- InGaZnO4 with an amorphous structure, reaction In-O + H2 → In-H + H-O of one molecule with one In-O bond, at one 2.2 Å bond picked for a low transition state, with the attacked In bonded to 5 O, and the leaving O to 2 Zn and 2 In at angles of 103°, 104° and 105° to the bond, with the molecule beside it, before it reacts: r2SCAN+rVV10 (remark: a learned potential made the glass; other bonds change too) Bader charge of the attacked In 1.91 e, Bader charge of the leaving O -1.24 e, Bader charge of the molecule's attacking H -0.04 e, Bader charge of the transferred H 0.03 e
- the aqueous equilibrium [Au(H2O)2]⁺ + Br⁻ ⇌ [AuBr(H2O)] + H2O: DLPNO-CCSD(T)/CBS//B3LYP-D4 plus ωB97M-V/SMD solvation with no outer waters (remark: the same calculation in ωB97M-V/SMD missed its lab check; the method's mean absolute error on like measurements is 9.5 log units) log10 of the binding constant at 25 °C 20.8
- zircon (ZrSiO4), interstitial Ga (Ga_i) diffusion, path: the lowest for long-range travel along one line, charge +3: PBEsol (remark: not checked against measurements) lowest principal value of the saddle's elastic dipole less the ground state's orientation average (positive if it expands the crystal) -0.1 eV, middle principal value of the saddle's elastic dipole less the ground state's orientation average (positive if it expands the crystal) 2.5 eV, highest principal value of the saddle's elastic dipole less the ground state's orientation average (positive if it expands the crystal) 3.3 eV
- hydrolytic cleavage of the silicon–nitrogen bond of the SiCN model compound SiF3-NHCH3 by H2O in an aqueous medium, microsolvated by 3 additional waters, in pure water, associative channel: PBE0-D3(BJ)/SMD//B3LYP-D4 (remark: this method missed its lab check; a structure keeps a stray imaginary mode) Gibbs energy of the second transition state relative to the separated reactants (H transfer, 25 °C) 14.2 kJ/mol
- MoO2Cl2 adsorbed on bare tetragonal SrTiO3(001) with TiO2 termination, coverage 0.83 per nm², reacted: split into MoO2 (on O and Ti) and 2 × Cl (on Ti), 2 Mo-Cl bonds opened: RPBE-D3//r2SCAN+rVV10 (remark: not checked against measurements; the real surface's reconstruction is left out; other products may be lower) reactive adsorption energy from the gas (negative if exothermic) -3.17 eV
- Si at the Σ13 (510)[001] STGB in fcc Cu, one solute per 0.98 nm² of boundary area: r²SCAN (remark: only its sign was checked against measurements) Rice-Wang change in the work of separation per solute atom (negative if embrittling) (solute at its most stable site on either fracture surface) -0.11 eV, change in the work of separation per area (solute at its most stable site on either fracture surface) -0.02 J/m²
- the product complex of the gas-phase ligand exchange Pt(CH2CHCH2)2 + SiCl(CH3)3 → Pt(CH2CHCH2)Cl + Si(CH2CHCH2)(CH3)3, singlet: r2SCAN-D4//ωB97X-D3(BJ) (remark: not checked against measurements) enthalpy at 298 K relative to the separated reactants -12.3 kJ/mol
- bare monoclinic WO3(001), etch step *W + *OH + HBr(g) → *W-Br + H2O(g) (HBr turning OH into H2O; once the site has reacted with 1 HBr), 1.08 nm² cell: r2SCAN+rVV10 zero-point correction to the adsorption energy before reaction 0.05 eV, zero-point correction to the reaction energy (from the separated reactants to the separated products) 0.09 eV
- wurtzite AlN (space group P63mc), Ti-Zn pair (Ti_Al–Zn_Al), charge +1, spin 1/2, about Cs symmetry, nucleus: Al with 4 N at 1.87 to 1.91 Å, 1.91 Å from the atom with the most spin: HSE06 (remark: the isotropic part lacks core polarization) isotropic ²⁷Al hyperfine coupling a -24.6 MHz, axial ²⁷Al hyperfine coupling b (A∥ = a + 2b) 1.28 MHz
- α-Al2O3 (space group R-3c), Mg-Y pair (Mg_Al–Y_Al), charge +1, spin 1, about C1 symmetry, nucleus: O with 3 Al at 1.88 to 2.13 Å, with the most spin: r2SCAN on HSE06 geometries (remark: in a test radical the isotropic part was over 25% off the all-electron value) isotropic ¹⁷O hyperfine coupling a -42.3 MHz, axial ¹⁷O hyperfine coupling b (A∥ = a + 2b) -50.0 MHz
- C (space group Fd-3m), O on C's site next to a vacancy of C, net spin 2 μB at charge 0 and 3 μB at charge -1: HSE06 (remark: the spin is unsure) mass-weighted displacement ΔQ between the charge states (0/-1) 1.61 amu^½ Å, largest displacement of an atom between the charge states (0/-1) 0.30 Å
- SiH2(SiH2)5 + HF2⁻ reaction in water (Si-Si cleavage at SiH2-SiH2, ring cluster model of a-Si), explicit solvation by 3 further H2O, 1 mol dm⁻³ etchant, by an associative mechanism: ωB97M-V/C-PCM//B3LYP-D4 (remark: this method missed its lab check) Gibbs energy barrier at 25 °C (largest rise from the reactants or any minimum reached first) 107.2 kJ/mol, log10 of the Eyring rate per bond in s⁻¹ (25 °C, 1 mol/L of etchant) -6.0
- amorphous silicon nitride with excess silicon and 13 at.% incorporated H (SiN:H, simulated as Si52N56H16), reaction Si-Si + HCl → Si-Cl + H-Si of one molecule with one Si-Si bond, mean of representative bonds, n = 3: r2SCAN on r2SCAN+rVV10 geometries (remark: the same calculation in r2SCAN+rVV10 missed its lab check on reaction energies; the glass is a bond-switching model; many such bonds gave no path; at some sites the attacked bond doesn't fully break) reaction energy (from the free gas and the empty glass, negative if favourable) 1.16 eV
- wurtzite-phase ZnO(0001) ALD starting surface with 5.6 bridging hydroxyls (OH) per nm², reaction OH* + AcOH → OAc* + H2O (surface group's replacement), periodic surface cell, 1.08 nm²: r2SCAN+rVV10 (remark: the polar slab has an unscreened field; the product isn't quite the equation's) zero-point correction to the reaction energy (from the separated reactants to the separated products) -0.06 eV
- amorphous SiO2 on amorphous InGaZnO4 (model 2), Ga vacancy with added H (charge +2; spin moment 2 μB; 2.2 Å into the amorphous InGaZnO4 from the interface; nearest its centre are H at 0.4 Å, O at 1.3 Å and O at 1.8 Å) in a stack: PBEsol on HSE06 geometries (remark: atoms' shifts narrowly missed their lab check; one small model of the interface; includes a wider rearrangement of the stack; atoms move off their sites) initial-state O 1s binding-energy shift caused by the defect (one atom 3.0 Å from the defect's centre) 0.42 eV, initial-state Ga 2p binding-energy shift caused by the defect (one atom 3.0 Å from the defect's centre) 0.68 eV, initial-state Zn 2p binding-energy shift caused by the defect (one atom 3.1 Å from the defect's centre) -0.17 eV, initial-state In 3d binding-energy shift caused by the defect (one atom 3.3 Å from the defect's centre) 0.89 eV, initial-state Ga 2p binding-energy shift caused by the defect (one atom 3.3 Å from the defect's centre) 0.25 eV, initial-state Zn 2p binding-energy shift caused by the defect (one atom 3.4 Å from the defect's centre) 0.31 eV
- RhSi (space group Pnma), Ta migration by the interstitial mechanism, axes b < a < c: RPBE on r2SCAN geometries (remark: not checked against measurements) migration barrier (along [010]) 1.12 eV, migration barrier (in all three dimensions) 1.47 eV, solution energy at the highest saddle (against bulk Ta) 4.65 eV, energy of the true interstitial above the lowest form, where it takes a host atom's site 0.53 eV, migration barrier as a true interstitial, never resting on a host atom's site 0.59 eV
- the reaction MoH2(EtCp)2* → MoH(EtCp)2* + H* on Mo(110) precovered with 9.1 CO per nm², 1.75 nm² cell: harmonic transition-state theory on RPBE//rev-vdW-DF2 (remark: an adsorbate's ring lies on the surface, and has nearly left its metal; an adsorbed state may be short-lived; may be too fast, as any rise to the separated fragments isn't counted; the reactant is unbound in this method, so this means little) log10 of the forward rate constant in s⁻¹ (200 °C) 10.1, log10 of the forward rate constant in s⁻¹ (300 °C) 10.7, log10 of the forward rate constant in s⁻¹ (400 °C) 11.1
- 4H-SiC (space group P63mc), Ga on Si's site next to interstitial C, in its lowest form at each charge: r²SCAN (remark: not checked against measurements) transition level above valence band (0/-1) 1.65 eV, pressure coefficient of the transition level's height above the valence band (0/-1) 1 meV/GPa, pressure coefficient of the transition level's depth below the conduction band (0/-1) 1 meV/GPa
- V adatom on Au(111): PBEsol (remark: the same calculation in r2SCAN+rVV10 missed its lab check on barriers) hopping diffusion barrier in the easiest direction 0.048 eV, barrier for exchange with a surface atom 0.600 eV
- HfZrO4 (space group Pc), Y-Y pair (Y_Hf–Y_Zr), polar orthorhombic phase, Hf and Zr in alternate (001) planes, charge -1, spin 1/2, about C1 symmetry, nucleus: Hf with 7 O at 2.06 to 2.22 Å, 2.12 Å from the atom with the most spin: HSE06 (remark: this charge is never the stable one; the isotropic part lacks core polarization) principal ¹⁷⁷Hf hyperfine value (smallest in size) -17.8 MHz, principal ¹⁷⁷Hf hyperfine value (middle in size) -18.1 MHz, principal ¹⁷⁷Hf hyperfine value (largest in size) -19.9 MHz
- wurtzite-structure Zn0.67Mg0.33O with 12.5% cation-site occupancy by aluminum and 6.25% charge-compensating metal-site vacancies, cell relaxed to zero stress, single Zn23Mg16Al6O48 SQS, all units switched together via the layered hexagonal phase: r2SCAN+rVV10 spontaneous polarization (half the charge switched along c) 80.2 μC/cm², mean travel of the anions relative to the cations 1.130 Å, effective charge of an anion over its travel -2.02 e
- 4 layers of GaS stacked AbbA CaaC AccA CaaC (anion sites in capitals), site letters run upward through the stack, cations lowercase and anions uppercase: LDA (remark: not checked against measurements) spacing between the facing atomic planes of layers 1 and 2 (from the bottom) 3.015 Å, spacing between the facing atomic planes of layers 2 and 3 (from the bottom) 3.058 Å, spacing between the facing atomic planes of layers 3 and 4 (from the bottom) 3.060 Å
- gaseous MnCp2, name: bis(cyclopentadienyl)manganese: G0W0@ωB97X-D3(BJ)//ωB97X-D3(BJ) (remark: not checked against measurements; a ground state's spin is unsure) binding energy of occupied level 13 (counted from the highest, with levels of like energy grouped) 22.4 eV, binding energy of occupied level 14 (counted from the highest, with levels of like energy grouped) 26.9 eV
- interstitial H near the SiO2/Si0.5Ge0.5(001) interface, with the Si0.5Ge0.5 strained to Si, 4.0 Å deep in Si0.5Ge0.5 from interface 2, bonded to 2 Si in the +1 charge state and to 1 Si in the -1 state: HSE06 (remark: one site in one model; a metastable level; its depth differs with its charge; this method missed its lab check; includes rebonding) vertical level above valence band of Si0.5Ge0.5 (charge 0 to +1) 0.20 eV, relaxation energy after the vertical transition (charge 0 to +1) 0.39 eV, mass-weighted displacement ΔQ between the charge states (+1/0) 8.5 amu^½ Å
- CH3CH(CH3)OH(ads) → CH3CH(CH2)OH(ads) + H(ads) on Ru(0001) with 1.3 nm⁻² of preadsorbed hexafluoroacetylacetonate, 1.59 nm² cell, hfac: hexafluoroacetylacetonate: harmonic transition-state theory on RPBE//rev-vdW-DF2 (remark: any barrier to entering the layer is left out; may be too fast, as any rise to the separated fragments isn't counted) log10 of the reaction probability per collision from the gas (300 °C, if the layer doesn't block it) -10.0
- a-In-Zn-O (cation ratio In:Zn = 1:2), In atom (bonded to 5 O and 1 H; to 5 O without the defect; 2.04 Å from the defect) at interstitial H (charge -1; as H on metal; nearest metals In at 1.9 Å, In at 2.0 Å, Zn at 2.8 Å, In at 2.9 Å and Zn at 3.1 Å): r²SCAN (remark: not checked against measurements; a learned potential made the glass; usually not the lowest form at this charge; without the cell's charged background, about 0.2 eV higher per unit of positive charge; with the core hole its sign may differ) initial-state In 1s binding-energy shift (relative to its element's mean in the defect-free film) -0.43 eV, initial-state In 1s binding-energy shift (relative to the same atom without the defect) -0.06 eV
- non-crystalline In–Ga–Zn oxide with [In]:[Ga]:[Zn] = 3:2:1, In atom (bonded to 6 O; 3.13 Å from the defect) at an O vacancy holding two H (charge 0; as two H on metals; the missing O was bonded to 1 In and 2 Ga; nearest metals Ga at 2.1 Å, In at 2.1 Å, Ga at 2.4 Å, Ga at 3.2 Å and In at 3.7 Å): HSE06 on r2SCAN geometries (remark: such values missed their lab check, which had only other elements; a learned potential made the glass; the sign means little, as η is near 1) quadrupole coupling C_Q of ¹¹⁵In 188 MHz
- transition state for diffusion of P into the Si-terminated C49-TiSi2(021) surface, axes a < c < b, 1.2 P atoms/nm², between its most stable site up to 2.37 Å deep and that 2.37 to 4.73 Å deep: rev-vdW-DF2 (remark: the real surface would probably be partly covered by its own adatoms; rough, as the saddle is mainly a motion of other atoms; the saddle leads to a state with a displaced host atom) vibrational frequency of P in the fixed host (lower of two modes across the path) 362 cm⁻¹, vibrational frequency of P in the fixed host (higher of two modes across the path) 382 cm⁻¹
- β-Si3N4(0001) with surface densities of 6.0 nm⁻² for NH2 and 6.0 nm⁻² for NH, band of the skeletal bend at CH bonded to two C and Ru (mixed with the antisymmetric Ru-C stretch of CH bonded to two C and Ru; one mode per cell) at the reacting site after the step N-H* + Ru(EtCp)(dmpd) → N-Ru(EtCp)* + Hdmpd (dmpd = 2,4-dimethylpentadienyl), supercell cross-section 1.5 nm²: PBEsol (remark: not checked against measurements; the product may have lower forms) infrared intensity (per cell, field normal to the surface) 0.7 km/mol
- clean GaSb (110) facet, reaction H2Se(g) → SeH* + H* (dissociative adsorption; SeH goes to the Ga atom and H to the Sb atom) at two bonded surface atoms (bare Ga and bare Sb), periodic surface cell, 1.58 nm²: ωB97M-V//r2SCAN+rVV10 (remark: r2SCAN+rVV10 missed its lab check on barriers) activation barrier (from the adsorbed state) 1.04 eV, transition-state energy (relative to the separated reactants) 0.33 eV, reverse barrier 1.30 eV
- gaseous GeMe3(NiPr2), name: (diisopropylamino)trimethylgermane: G0W0@ωB97X-D3(BJ)//ωB97X-D3(BJ) (remark: not checked against measurements) binding energy of occupied level 17 (counted from the highest, with levels of like energy grouped) 22.0 eV, binding energy of occupied level 18 (counted from the highest, with levels of like energy grouped) 22.6 eV, binding energy of occupied level 19 (counted from the highest, with levels of like energy grouped) 23.2 eV, binding energy of occupied level 20 (counted from the highest, with levels of like energy grouped) 24.7 eV, binding energy of occupied level 21 (counted from the highest, with levels of like energy grouped) 27.2 eV
- GaP (space group F-43m), Mg on Ga's site at the P core of the 30° Shockley partial, Burgers vector 1/6⟨112⟩, line along ⟨110⟩, glide plane (111), core structure: glide set, with its core atoms paired along the line, one defect per 15.4 Å of line: dielectric-dependent r2SCAN hybrid on r2SCAN geometries (remark: the same calculation in r2SCAN missed its lab check in Si; includes the potential of a charged line, which depends on the cell) binding energy to the dislocation (positive if they attract, charge -1) 0.70 eV